WC (space group No. 187), interstitial rhenium diffusion | DFT (r2SCAN) | Bader charge of Re (at the transition state): 0.00 e | magnetic moment of Re (at the transition state): 0 μB | relaxation volume (at the transition state): 20.4 Å³ | shortest Re-C distance (at the transition state): 2.13 Å | shortest Re-W distance (at the transition state): 2.28 Å
Mo2N (space group No. 141), interstitial rhenium diffusion | DFT (r2SCAN) | Bader charge of Re (at the transition state): -0.01 e | magnetic moment of Re (at the transition state): 0 μB | relaxation volume (at the transition state): 22.8 Å³ | shortest Re-N distance (at the transition state): 2.10 Å | shortest Re-Mo distance (at the transition state): 2.28 Å
TaSi2 (space group P6222), Re on Si's site | DFT (r2SCAN) | Bader charge of Re: -0.71 e | magnetic moment of Re: 0 μB | relaxation volume: 5.2 Å³ | shortest Re-Si distance: 2.56 Å | shortest Re-Ta distance: 2.65 Å
2H-MoS2 (space group No. 194), selenium-on-sulfur substitution adjacent to a rhenium-on-molybdenum substitution, 2H polytype, at the measured lattice, charge +1, atom: Re with 5 S at 2.38 Å and 1 Se at 2.50 Å, part of the defect | DFT (r2SCAN) | Bader charge of Re (ground state): 0.86 e
WN (space group No. 221), interstitial rhenium diffusion | DFT (r2SCAN) | Bader charge of Re (at the transition state): 0.83 e | magnetic moment of Re (at the transition state): 0 μB | relaxation volume (at the transition state): 12.8 Å³ | shortest Re-N distance (at the transition state): 2.10 Å | shortest Re-W distance (at the transition state): 2.66 Å